{"compound": "spinel zirconium(IV) nitride", "method": "WC", "heat of formation [eV per atom]": -1.6}
{"compound": "monoclinic aluminum tantalate", "space_group": "C2/m, no. 12", "system": "+1.5% strain applied along the [010] axis", "method": "r2SCAN", "calculated electronic band gap [eV]": 4.5}
{"compound": "AuCu3-type ThSn3", "space_group": "Pm-3m", "system": "-3% biaxial strain in the (001) plane", "method": "PBEsol", "remark": "doubtful", "density of states within about 0.2 eV of the Fermi energy [states/eV per atom]": 0.670, "average v_F [10⁵ m/s]": 5.996, "E_strain [meV/atom]": 11.80}
{"compound": "rhombohedral CdTiCl6 (cadmium titanium chloride)", "space_group": "R-3m, no. 166", "method": "PBE", "harmonic mean of the directional hole effective masses [m₀]": 3.495}
{"compound": "monoclinic TiSi3O8", "space_group": "C2, no. 5", "method": "PBE", "average volume per atom [Å³/atom]": 18}
{"compound": "trigonal TiCrSe2 (titanium chromium selenide)", "space_group": "P-3m1, no. 164", "system": "fixed TiMoSe2 cell", "method": "PBE", "average nearest-neighbor distance ⟨d_NN⟩ [Å]": 2.584, "mean bond length between the Cr site and its 6 nearest neighbours [Å]": 2.571}
{"compound": "monoclinic PbSbS2Br", "space_group": "C2/m, no. 12", "system": "-1% strain applied along the [100] axis", "method": "SevenNet-l3i5 (machine-learned potential)", "E_strain [meV/atom]": 0.275, "applied uniaxial stress (σ > 0 for tension) [GPa]": -0.294}
{"compound": "monoclinic ordered W0.25Mo0.75S2", "space_group": "Cm, no. 8", "system": "+0.5% strain applied along the [001] axis", "method": "PBE+D3(BJ)", "lattice parameter a [Å]": 24.07, "b-axis lattice constant [Å]": 3.151, "cell parameter along the c axis [Å]": 5.492, "D_calc [g/cm3]": 5.821, "average nearest-neighbor distance ⟨d_NN⟩ [Å]": 2.401, "minimum distance from S to its nearest neighbors [Å]": 2.399}
{"compound": "Si3Sn", "space_group": "P-4m2", "system": "+1.6% biaxial strain in the (001) plane", "method": "PBE", "out-of-plane strain ε_⊥ for the (001) orientation [%]": -1.271}
{"compound": "GeSi15", "space_group": "Amm2", "system": "+0.5% biaxial strain in the (010) plane", "method": "optB88-vdW", "harmonic mean of the directional hole effective masses [m₀]": 0.226}
{"compound": "orthorhombic zinc silicon nitride", "space_group": "Pna21, no. 33", "system": "-3% strain applied along the [001] axis", "method": "PET-MAD-S 1.6 (machine-learned potential)", "average volume per atom [Å³/atom]": 10}
{"compound": "Cd4Te3Se", "space_group": "Pm-3m", "method": "PBE", "average volume per atom [Å³/atom]": 28}
{"compound": "Sr2ZrHfO6", "space_group": "Pmm2", "method": "MACE-MPA-0 (machine-learned potential)", "K_0 [GPa]": 142}
{"compound": "WReS2Se2", "space_group": "P-6m2", "method": "LDA", "average volume per atom [Å³/atom]": 18}
{"compound": "orthorhombic ordered Hf0.5Ti0.5Si2", "space_group": "Amm2, no. 38", "system": "+2% strain applied along the [100] axis", "method": "MACE-MPA-0 (machine-learned potential)", "average volume per atom [Å³/atom]": 15}
{"compound": "Zn6S3Te2Se", "space_group": "P31m", "method": "HSEsol", "calculated electronic band gap [eV]": 1.5}